Crystal & Symmetry & Case & Functional & Result \\
\hline
SrCa$_{2}$YPt & P2/m, No. 10 & W$_\text{Sr}$, 1 out of 6 & TM & D(E) averaged from about 0.4 eV below to about 0.4 eV above E$_{F}$ 0.926 states/eV per atom \\
Mg$_{2}$CdZn$_{4}$O$_{7}$ & R3m, No. 160 & - & HSE06 & cell parameter a 3.266 Å; unit cell dimension c 56.65 Å \\
NiAu$_{3}$ & P4/mmm, No. 123 & (110) surface, film 10.2 angstroms in thickness & PBEsol & D(E) averaged from about 0.2 eV below to about 0.2 eV above E$_{F}$ 0.880 states/eV per atom \\
InGaB$_{3}$Sb$_{5}$ & Cm, No. 8 & - & PBEsol & D(E) averaged from about 0.4 eV below to about 0.4 eV above E$_{F}$ 0.139 states/eV per atom \\